Simulation summary

When Lu3HfN4 (lutetium hafnium nitride) (space group Pm-3m) (spin-orbit: if heavy) is calculated with the bands' velocities (r2SCAN, with PBEsol's spin-orbit correction), the bare plasma frequency from the r2SCAN functional, after any correction for spin-orbit effects is 4.96 eV. We ran r2SCAN on Ti3InO (titanium indium oxide) (space group Cmcm) and found that its enthalpy of formation is -1.27 eV per atom. When the (001) surface of Be2SiS4 (space group I-4) is calculated with r2SCAN, the specific surface energy is 0.78 J m⁻². We ran r2SCAN+U on CsCuO(O2) (space group P2_1/c) and found that its magnetic moment per atom is 0.00 Bohr magnetons per atom.